First-principles data

ScPb₃B₃ (No. 160) | PBEsol | density of states within about 0.2 eV of the Fermi energy: 0.617 states/eV per atom
PtPdSi₂ (No. 31), uniaxial [100] strain of +2.4%, laterally clamped | PBEsol | density of states within about 0.2 eV of the Fermi energy: 0.233 states/eV per atom | energy difference ΔE with respect to the unstrained lattice: 5.593 meV/atom | uniaxial stress (+ tensile, − compressive): 5.335 GPa
TaTiCo6 (P4/mmm) | LDA | density of states within about 0.2 eV of the Fermi energy: 1.102 states/eV per atom | largest local spin magnetic moment μ_spin: 0.000 μB
TiOCl, two-dimensional structure | PBE | density of states within about 0.2 eV of the Fermi energy: 0.486 states/eV per atom
LiLaZn4Ge4 (P4mm), on the lattice of LiLaAu4Ge4 | r2SCAN | density of states within about 0.2 eV of the Fermi energy: 0.187 states/eV per atom
CoPt₂Cu₂ (No. 160), -3% uniaxial strain parallel to [112̄0] | PBEsol | density of states within about 0.2 eV of the Fermi energy: 0.759 states/eV per atom | spin polarization near the Fermi level: -53.18 % | largest local spin magnetic moment μ_spin: 1.772 μB | energy difference ΔE with respect to the unstrained lattice: 11.89 meV/atom | uniaxial stress (+ tensile, − compressive): -10.46 GPa
CeNi₂Ga₂ (No. 139) | PW91 | density of states within about 0.2 eV of the Fermi energy: 1.793 states/eV per atom | spin polarization near the Fermi level: 26.24 %
FePtNi₆ (No. 123), (110) biaxial strain, ε = -0.5% | PBEsol | density of states within about 0.2 eV of the Fermi energy: 1.245 states/eV per atom | spin polarization near the Fermi level: -60.68 % | largest local spin magnetic moment μ_spin: 2.799 μB | energy difference ΔE with respect to the unstrained lattice: 0.843 meV/atom | mean in-plane stress σ_∥ (positive = tensile): -2.239 GPa
PdNiGe (No. 156), (0001) biaxial strain, ε = -0.8% | PBE | density of states within about 0.2 eV of the Fermi energy: 0.468 states/eV per atom | energy difference ΔE with respect to the unstrained lattice: 0.544 meV/atom | mean in-plane stress σ_∥ (positive = tensile): -0.748 GPa
PdHg (No. 198) | PBE | density of states within about 0.2 eV of the Fermi energy: 0.428 states/eV per atom
Fe₂Pt₃Pd₃ (No. 65), 20 GPa | r2SCAN | density of states within about 0.2 eV of the Fermi energy: 0.651 states/eV per atom | spin polarization near the Fermi level: -38.60 % | largest local spin magnetic moment μ_spin: 3.449 μB
CrMoCN (No. 160) | PBE | density of states within about 0.2 eV of the Fermi energy: 0.399 states/eV per atom | average electron speed at the Fermi level: 3.442 10⁵ m/s | spin polarization near the Fermi level: -13.91 % | largest local spin magnetic moment μ_spin: 1.581 μB